Calculated properties

crystal & system & method & Ti-N bond distance (bond to the leaving group) [Å] & imaginary-mode frequency νi (magnitude) [cm-1] & d(Ti–F) of the forming bond [Å] & entering group–reaction centre–leaving group angle [°] \\
\hline
the first transition state in the aqueous cleavage of the Ti-N bond of Ti(OOH)(OH)2-NHTi(OH)3 (a cluster model of titanium nitride in peroxide) by HF & 3 further explicit waters, etchant at 1 mol/L, a path on which the metal first binds the new group; at this point: Ti-F forms & B3LYP-D4/C-PCM & 2.109 & 106 & 2.757 & 92 \\